InSb / DFT (PBE) / bulk modulus B0 37 GPa [experiment: bulk modulus 46.9 GPa (298 K, adiabatic)]
(11-20)-oriented ordered Ge2.5Si0.5C surface in P3m1, 3.6 Å slab / DFT (PBEsol) / surface energy per unit area 0.6 J/m²
(11-20)-oriented CIn2O surface in P3m1, 3.7 Å slab / DFT (r2SCAN) / E_vac − E_VBM 5.3 eV
NNb, (10-10) surface slab, ~10 Å thick, outermost Nb replaced by Hf / DFT (PBEsol) / electron work function 3.8 eV